Calculated properties

Calculations on the Zr_Al–Ge_Al complex in wurtzite AlN (P63mc) (charge -1, spin 1/2, about Cs symmetry, nucleus: Al with 4 N at 1.85 to 1.90 Å, 3.34 Å from the atom with the most spin, mean of 2 alike) with DD-PBE0 on HSE06 geometries (remark: the isotropic part lacks core polarization) yield a ²⁷Al Fermi contact coupling A_iso of 22.2 MHz and a ²⁷Al anisotropic hyperfine constant b (A∥ = a + 2b) of 1.37 MHz.

With DFT (PBEsol), we obtain for Ni/Zr(0001) (single adatom) (remark: the same calculation in r2SCAN+rVV10 missed its lab check on metal adatoms; one such structure, met by chance) an Ead from the free atom, after surface incorporation or rearrangement of -5.948 eV.

Calculations on a Ga atom (bonded to 4 O; 3.09 Å from the defect) at interstitial H (charge -1; as a hydroxyl; nearest metals Zn at 2.2 Å, Ga at 2.2 Å, In at 2.7 Å, Zn at 2.8 Å and Ga at 3.1 Å) in amorphous In-Ga-Zn oxide (In:Ga:Zn = 1:2:1) with r2SCAN meta-GGA (remark: not checked against measurements; a learned potential made the glass; metals trap two of the electrons, and in HSE06 such forms are almost never as stable as charge +1; without the cell's charged background, about 0.2 eV higher per unit of positive charge; with the core hole its sign may differ) yield an initial-state chemical shift of the Ga 1s binding energy from its mean in the defect-free film of -0.26 eV and a change in the atom's initial-state Ga 1s binding energy on introducing the defect of 0.06 eV.

Calculations on an O atom (in C5H4F3O2, which has no bond to the surface; bonded to C; accepting 2 H bonds from N; one of 2 alike) of reacted trifluoroacetylacetone (enol) (split into C5H4F3O2 (with no bond to the surface) and H (on N)) on β-Si3N4(0001) with 6.0 NH2 and 6.0 NH per nm² (coverage 0.67 per nm²) with r²SCAN+rVV10 (remark: other products may be lower) yield a length of the O–C bond of 1.25 angstrom, a length of the shortest hydrogen bond accepted from N (H to acceptor) of 1.65 angstrom and a height h above the top non-H atom of the adsorbate-free slab of 2.0 angstrom.